Calculated properties

At the PBE level, the (010) surface of chalcostibite CuSbS2 [Pnma, No. 62] (9.6 Å thick layer) shows a mean distance to the nearest neighbour of 2.311 Å, a distance between the film's outermost nuclei of 7.772 Å and a shortest distance between two atoms of 2.236 Å. At the PBEsol level, the neutral Ga vacancy (site 2 of 2) in gallium aluminum phosphide Ga3AlP4 [Pmm2, No. 25] (32-site supercell) shows a mean outward shift of the defect site's first shell of neighbours of -0.145 Å and a largest shift of a host atom of 0.154 Å. According to PBE0@PBE, the (001) surface of baddeleyite-type TaNO (5.2 Å thick layer) has a theoretical band gap of 3.81 eV. In experiments on bulk TaNO (P21/c), the band gap is 2.4 eV. At the PW91 level, the (100) surface of Ga5P4As [Imm2] (3.9 Å film) (remark: doubtful: it includes the strain energy of another functional's geometry) shows a surface energy of 0.56 J/m2.